Calculated properties

dissociation of adsorbed Al(CH3CH(CH2)CH3)Cl into adsorbed AlCl and CH3CH(CH2)CH3 on Al-terminated RuAl(100)
functional: harmonic transition-state theory on optB88-vdW//rev-vdW-DF2
remark: the same calculation in rev-vdW-DF2 missed its lab check on barriers
log10 of the forward rate coefficient in s⁻¹ at 200 °C: 4.7
log10 of the forward rate coefficient in s⁻¹ at 300 °C: 6.2
log10 of the forward rate coefficient in s⁻¹ at 400 °C: 7.2
log10 of the backward rate constant in site⁻¹ s⁻¹ at 300 °C and unit coverages: 7.8

amorphous oxide of In and Zn in the atomic ratio 1:5, O atom (of those within 4 Å) whose 1s level changes most at interstitial H (charge -1)
functional: HSE06 ΔSCF on r2SCAN geometries
remark: not checked against measurements; a learned potential made the glass; without the cell's charged background, about 0.2 eV higher per unit of positive charge; most sites probably have a lower form
mean O 1s binding energy of 8 sites minus that of all O atoms in the defect-free film: -0.15 eV
E_b(O 1s, lowest of 8 sites) − E_b(O 1s, defect-free film mean): -0.50 eV
XPS binding-energy shift of O 1s from the oxygen average in the defect-free film (highest value among 8 sites): 0.41 eV

regular Si atom (as a self-trapping site) near the interface of HfO2/SiO2 on Si(001), 0.9 Å into the amorphous SiO2 from interface 3, the second interface of SiO2 with HfO2, at a site bonded to 4 O
functional: TASK
remark: one site in one model; shallow levels aren't counted
stable charge state throughout the Si band gap: 0.00 e

aluminium (Al) (Fm-3m, #225), freestanding 1.15 nm (111) film, 5 atomic layers thick, top surface covered by an ordered hydrogen overlayer at 7.3 atoms nm⁻²
functional: RPBE on rescaled r2SCAN geometries
electronic density of states D(E_F) per atom of the conducting material: 0.457 states/(eV atom)

HfSi (Pnma), (201) surface, outer planes as cut: Si/HfSi/Hf/Hf at depths of 0.0/0.6/1.2/1.4 Å, axes: 6.9 × 3.8 × 5.2 Å
functional: rev-vdW-DF2
remark: not checked against measurements
work function: 4.57 eV

D022-Ga3Ti
functional: HSE06 hybrid DFT
remark: not checked against measurements
combined area of the spin-up and spin-down Fermi surfaces: 21.2 Å⁻²
mean Fermi velocity v_F: 8.21 ×10⁵ m/s
Fermi-level DOS per atom: 0.265 states/(eV atom)

reaction Ru(acac)3(g) + SiH3N(CH3)2(g) → RuSi(s) + 6/5 CH2CCCCH2(g) + CH3NCH2(g) + 3 CH3CHO(g) + 3 CO(g) + 41/10 H2(g), acac: acetylacetonate
functional: r2SCAN+rVV10//rev-vdW-DF2
remark: this method missed its lab check, putting depositions too far uphill
electronic energy of reaction: 11.20 eV
ΔG_rxn (200 °C, each gas at 1 bar): 2.35 eV
ΔG_rxn (300 °C, each gas at 1 bar): 0.78 eV
ΔG_rxn (400 °C, each gas at 1 bar): -0.79 eV

wurtzite aluminium nitride, P_Al center, net charge +1, electron spin 1/2, roughly Cs local symmetry
functional: DD-PBE0 on HSE06 geometries
remark: this charge is never the stable one
net spin magnetization summed over all Al sites: 0.22 electrons
net spin magnetization summed over all N sites: 0.41 electrons
net spin magnetization summed over all P sites: 0.37 electrons

gas-phase dissociative ionization e⁻ + PMe2(NHMe) → PMe2 + NHMe⁺ (rearranged) + 2 e⁻
functional: r2SCAN-D4//ωB97X-D3(BJ)
remark: not checked against measurements
thermochemical onset at 0 K: 9.08 eV

water-solvated [Cu(C7H5O2)(H2O)] complex, linear, singlet, ligand bound by 1 carboxyl O; ligand, in any protonation state: benzoate
functional: ωB97M-V/SMD//B3LYP-D4 with 12 explicit outer waters
total intrinsic atomic orbital (IAO) charge on the outer waters: 0.01 e

copper (Cu) (Fm-3m, #225), cleavage along a (111) plane doped with Sc at Cu sites, 4.52 Sc atoms/nm² (1 per 4 primitive surface cells), charge-neutral supercell, cleaved between atomic layers 2.06 Å apart
functional: PBEsol on rescaled r2SCAN geometries
remark: the same calculation in r2SCAN missed its lab check
E_seg per Sc atom (bulk → relaxed cleavage surface, negative values weaken cohesion): -0.83 eV
relative change in relaxed cleavage energy compared with the pristine crystal: -18.5 %

gas-phase dissociative ionization e⁻ + B(allyl)Cl2 → B(allyl)Cl + Cl⁺ + 2 e⁻
functional: CCSD(T)//ωB97X-D3(BJ)
remark: not checked against measurements
thermochemical onset at 0 K: 17.50 eV

SnCl4 on H-precovered Ru(0001) at one monolayer, H in fcc hollows, associative (non-dissociative) adsorption at 0.99 nm⁻²
functional: vdW-DF2
remark: not checked against measurements
E_slab+ads − E_slab − E_ads,free: -0.42 eV

ZrPtAl (P-62c), r2SCAN structure
functional: LAK + Boltzmann transport with a constant mean free path
remark: not checked against measurements
transverse Lorentz-force magnetoresistance Δρ/ρ (mean over three axes, B × MFP = 100 T nm): 1.9 %
transverse Lorentz-force magnetoresistance Δρ/ρ (mean over three axes, B × MFP = 1000 T nm): 60 %
three-axis-averaged longitudinal orbital magnetoresistance at Bλ = 100 T·nm: 0.94 %
three-axis-averaged longitudinal orbital magnetoresistance at Bλ = 1000 T·nm: 17 %

uncovered (111) face of CoSi2 with a terminal silicon–cobalt–silicon trilayer, surface Co atom (bonded to 7 Si, and to S of the adsorbate; 0.7 Å below the adsorbate-free surface's top heavy atom) beside reacted SOCl2 (split into OS (on Co and Si) and 2 × Cl (on Co and Si)), surface coverage 0.91 nm⁻²
functional: r2SCAN ΔSCF on r2SCAN+rVV10 geometries
remark: its lab check passed, but had no case like this; other products may be lower
ΔE_B(Co 2p3/2) relative to the substrate line: 0.00 eV
Co 2p3/2 XPS shift due to initial-state effects, measured from the substrate's own peak: 0.07 eV
final-state contribution to the Co 2p3/2 core-level shift relative to the substrate peak: -0.07 eV

amorphous InGaZnO4 with an amorphous HfO2 overlayer, In atom (bonded to 4 O at 2.01 to 2.18 Å; 2.4 Å from the defect's centre; 1.5 Å into the amorphous InGaZnO4 from the interface) at an O vacancy with added F (charge +1; 2.6 Å into the amorphous InGaZnO4 from the interface) in a stack
functional: r2SCAN ΔSCF on HSE06 geometries
remark: atoms' shifts narrowly missed their lab check; one small model of the interface; includes a wider rearrangement of the stack
indium 3d binding energy minus its average over the interior of the amorphous InGaZnO4 lacking the defect: 0.21 eV